According to DFT (r2SCAN), In substituting for Ta (site 1 of 2) in 4Hb-TaSe2 (P63/mmc) (1 in 16) (remark: doubtful: the cells may differ in a second way, such as a distortion that only some of them made, so their differences needn't come from the stated change) has an average DOS within approximately ±0.4 eV of the Fermi level of 0.470 states/eV per atom.
According to optB88-vdW, neutral Zr_Pd in Zr2PtPdCu2In2 (P-4m2) (calculated in a cell of 32 atoms) has an average DOS within approximately ±0.4 eV of the Fermi level of 0.548 states/eV per atom.
According to DFT (r2SCAN), Au_Ni in TiCoNiCu (Pmmm) (1 of 8 replaced) has an average DOS within approximately ±0.4 eV of the Fermi level of 0.568 states/eV per atom.
At the DFT-PBEsol level, Pb_In in Sc6In2O (Fm-3m) (1 of 8 replaced) shows an average DOS within approximately ±0.4 eV of the Fermi level of 1.035 states/eV per atom.
At the OFR2 level, Ag26Ge (Fm-3m) shows an average DOS within approximately ±0.4 eV of the Fermi level of 0.277 states/eV per atom.
According to DFT-PBEsol, ZrNb2N (P4/nmm) has an average DOS within approximately ±0.4 eV of the Fermi level of 0.757 states/eV per atom.
According to LAK, neutral B_i in SrPdSb (P63/mmc) (calculated in a cell of 24 atoms) (remark: doubtful) has an average DOS within approximately ±0.4 eV of the Fermi level of 0.294 states/eV per atom.
At the N12 level, Y6Rh5Ga (Immm) shows an average DOS within approximately ±0.4 eV of the Fermi level of 0.571 states/eV per atom.
According to SOGGA11, Pb_Pt (next to 4 Co, 4 Ni and 4 Pt) in CoPt2Ni2 (I4mm) (1 of 10 replaced) has an average DOS within approximately ±0.4 eV of the Fermi level of 1.421 states/eV per atom, a degree of spin polarisation around E_F of -44.07 %, a total magnetization of the cell of 16.66 μ_B and a highest spin moment of any atom of 1.799 μ_B.
At the hybrid DFT (HSE06) level, NbMoSi (P-62m) shows an average DOS within approximately ±0.4 eV of the Fermi level of 0.303 states/eV per atom.
According to DFT-PBEsol, Zr6RuInSi (P-6) has an average DOS within approximately ±0.4 eV of the Fermi level of 1.049 states/eV per atom, a polycrystalline shear modulus in the Voigt-Reuss-Hill approximation of 48.93 GPa, a VRH Young's modulus of 129.1 GPa, a highest phonon frequency at q = 0 for the cell used in the calculation of 305.4 1/cm, an energy of mixing ΔE_mix (reference states: Zr6RuSi2 and Zr6RuIn2, both in space group P-62m) of -9.434 meV/atom and a Poisson's ratio ν_H in the Hill approximation of 0.319.
At the HISS level, Sb_Ti in Ti4O5 (I4/m) (1 of 16 replaced) (remark: doubtful: the cell isn't fully relaxed) shows an average DOS within approximately ±0.4 eV of the Fermi level of 0.090 states/eV per atom.
According to hybrid DFT (HSE06), C_N in Hf4ZnN2S (P-6m2) (1 of 8 replaced) has an average DOS within approximately ±0.4 eV of the Fermi level of 0.234 states/eV per atom.
At the optB88-vdW level, a neutral W vacancy (next to 2 Mo and 6 W) in W7Mo (Im-3m) (32-atom cell) shows an average DOS within approximately ±0.4 eV of the Fermi level of 0.508 states/eV per atom.
According to WC, AgAl (P3m1) has an average DOS within approximately ±0.4 eV of the Fermi level of 0.291 states/eV per atom.
At the hybrid DFT (HSE06) level, WIrRh3Ni3 (P-4m2) shows an average DOS within approximately ±0.4 eV of the Fermi level of 0.481 states/eV per atom, a degree of spin polarisation around E_F of -39.28 % and a highest spin moment of any atom of 1.083 μ_B.